DFT results

DFT (r2SCAN) predicts that a neutral S vacancy (site 1 of 4) in KCr5S8 in C2/m (28-atom cell, from the pure elements) (remark: not the ground state) has a ΔE_f of 3.2 eV.

PET-MAD-S 1.6 (machine-learned potential) gives a neutral vacancy on the tin sublattice in tetragonal Ti2Ir2Sn in P4/mbm, tetragonal (30-atom simulation cell, with respect to the elemental phases) a ΔE_f of 2.2 eV.

DFT (LDA) gives neutral silicon on the molybdenum site in trigonal W2MoSiC4 in P3m1, trigonal (32-atom simulation cell, with respect to the elemental phases) (remark: doubtful: it includes the strain energy of another functional's geometry) a ΔE_f of -0.3 eV.

DFT (r2SCAN) predicts that a neutral vacancy on the nickel sublattice (site 4 of 4) in orthorhombic RhCoNi4Al6 in Pmm2, orthorhombic (24-atom simulation cell, with respect to the elemental phases) has a ΔE_f of 1.1 eV.

hybrid DFT (HSE06) predicts that the neutral oxygen self-interstitial in cubic LaCu7O12 in Im-3, cubic (40-atom simulation cell, with respect to the elemental phases) (remark: doubtful: it includes the strain energy of another functional's geometry) has a ΔE_f of 2.7 eV.

hybrid DFT (HSE06) gives a neutral Al vacancy (site 1 of 2) in Y2In3Al3N8 in P-4 (32-atom cell, from the pure elements) (remark: doubtful: it includes the strain energy of another functional's geometry) a ΔE_f of 9.4 eV.

DFT (LDA) predicts that a neutral Sn vacancy in Y6GaSn2 in P-62m (27-atom cell, from the pure elements) (remark: doubtful: it includes the strain energy of another functional's geometry) has a ΔE_f of 3.5 eV.

optB88-vdW predicts that a neutral vacancy on the lead sublattice (next to 1 S and 5 Se) in triclinic Pb7S2Se3Te2 in P-1, triclinic (28-atom simulation cell, with respect to the elemental phases) (remark: doubtful: it includes the strain energy of another functional's geometry) has a ΔE_f of 2.3 eV.

DFT (r2SCAN) gives a neutral Sn interstitial in MgZr6Sn in P-6m2 (24-atom cell, from the pure elements) a ΔE_f of 2.6 eV.

DFT (r2SCAN) gives a neutral Pt interstitial in Mg3Pt3Al2 in P63/mcm (32-atom cell, from the pure elements) a ΔE_f of 0.0 eV.

DFT (LDA) predicts that a neutral Si vacancy in SrCaSi in F-43m (24-atom cell, from the pure elements) (remark: doubtful: it includes the strain energy of another functional's geometry) has a ΔE_f of 1.8 eV.

r2SCAN+D3(BJ)-ATM predicts that a neutral Cl vacancy in Fr2SiCl6 in Fm-3m (36-atom cell, from the pure elements) (remark: doubtful: it includes the strain energy of another functional's geometry) has a ΔE_f of 3.1 eV.